{"formula": "La4Ga2Al4SnGe", "sg": "No. 44", "xc": "HISS", "remark": "doubtful: the cell and its end members may not have kept one structure", "energy of mixing from La2GaAl2Ge and La2GaAl2Sn in the P-6m2 structure [meV/atom]": -0.611}